First-principles data

the gas-phase reaction Ta(NEt)Et3 → Ta(NEt)HEt2 + C2H4 was studied in PBE0-D3(BJ) (remark: not checked against measurements), where its reaction enthalpy at 298 K equals 134.4 kJ/mol and its reaction entropy at 298 K and 1 bar equals 137 J/(mol K). Substitutional N on the O site (NO) in alpha-quartz SiO₂ (P3₂21, #154) (charge 0, spin 1/2, about C1 symmetry, nucleus: O with 2 Si at 1.61 to 1.62 Å, 2.67 Å from the atom with the most spin) was studied in r2SCAN on HSE06 geometries, where its quadrupole coupling eQVzz/h of ¹⁷O equals -4.89 MHz and its net spin on the atom (in its Voronoi cell) equals 0.022 electrons. initially bare RuAl(110), after adsorbing 16.0 F per nm² (1.00 nm² cell) was studied in r2SCAN+rVV10 (remark: a rebuilt layer, which a real surface needn't reach; from a provisional projection; r2SCAN+rVV10's magnetism here may be an artefact), where its mean ICOHP of the intact back bonds to Ru before the modification (surface Al bonded to 1 F of the added atoms) equals -1.80 eV and its mean ICOHP of the intact back bonds to Ru after the modification (surface Al bonded to 1 F of the added atoms) equals -1.97 eV. Sc- and Nb-codoped o-ZrO₂ (Pca2₁), Sc at 6.25% and Nb at 6.25% of the cation sublattice (all stresses relaxed to zero, one SQS model Zr₂₈Sc₂Nb₂O₆₄, homogeneous (not domain-wall) switching with polar and spacer layers swapped) was studied in PBEsol (remark: the same calculation in r2SCAN+rVV10 missed its lab check; another path to the same state is lower; real films switch at far lower fields), where its intrinsic coercive field from the path's steepest slope (forward) equals 15.0 MV/cm and its intrinsic coercive field from the path's steepest slope (backward) equals 14.3 MV/cm. An O atom (bonded to 3 Ga and 1 Zn; 2.75 Å from the defect) at an O vacancy (charge 0; the missing O was bonded to 2 Ga and 2 Zn; nearest metals Ga at 1.5 Å, Ga at 1.7 Å, Zn at 2.5 Å, Zn at 2.6 Å and Ga at 3.3 Å) in amorphous oxide of Ga and Zn in the atomic ratio 5:1 was studied in r²SCAN (remark: such values missed their lab check; a learned potential made the glass; the sign means little, as η is near 1), where its quadrupole coupling C_Q of ¹⁷O equals -2.42 MHz and its field-gradient asymmetry η equals 0.99. Within r²SCAN, an O atom (neighbours Ga at 1.85 Å (which has 4 O), Zn at 1.97 Å (3 O), Zn at 2.06 Å (3 O), Zn at 2.09 Å (5 O); 2.75 Å from the defect) at an O vacancy (charge 0; the missing O was bonded to 1 Ga and 2 Zn; nearest metals Ga at 1.5 Å, Zn at 1.6 Å, Zn at 2.0 Å, Ga at 3.1 Å and Zn at 3.6 Å) in amorphous Ga-Zn oxide (Ga:Zn = 1:2) (remark: not checked against measurements; a learned potential made the glass; with the core hole its sign may differ) is found to have an initial-state O 1s binding-energy shift (relative to its element's mean in the defect-free film) of -0.20 eV and an initial-state O 1s binding-energy shift (relative to the same atom without the defect) of 0.25 eV. An O atom (bonded to 2 Ti at 1.80 to 2.65 Å and 1 Hf at 1.96 Å; bonded to the added Ti; 1.8 Å into the monoclinic HfO2(010) from the electrode's outer plane) at Ti on Hf's site (3.2 Å into the monoclinic HfO2(010) from the electrode's outer plane) in a stack of TiN(001)/m-HfO₂(010)/TiN(001) (+3.7 O/nm²) was studied in PBEsol ΔSCF on r2SCAN geometries (remark: atoms' shifts narrowly missed their lab check; one small model of the interface; the shift's zero is unsure by a few tenths of an eV), where its core-level O 1s binding-energy shift (relative to the mean line 3 to 5.5 Å from the metal in the monoclinic HfO2(010) without the defect) equals -1.02 eV, its initial-state part of the O 1s shift (relative to the mean line 3 to 5.5 Å from the metal in the monoclinic HfO2(010) without the defect) equals -0.36 eV and its final-state (screening) part of the O 1s shift (relative to the mean line 3 to 5.5 Å from the metal in the monoclinic HfO2(010) without the defect) equals -0.66 eV. Within HSE06, the F_O defect in amorphous Ga₂O₃ (at an O site with original Ga–O bond lengths of 1.83, 1.91 and 1.92 Å) (remark: a learned potential made the glass; not checked against measurements; one site in one model) is found to have a reaction energy of filling the O vacancy (negative if favourable) (from ½F2, charge 0 when empty and +1 when filled, Fermi level at the conduction band minimum) of -3.39 eV and a reaction energy of filling the O vacancy (negative if favourable) (from ½F2, charge +2 when empty and +1 when filled, Fermi level at the conduction band minimum) of -4.75 eV.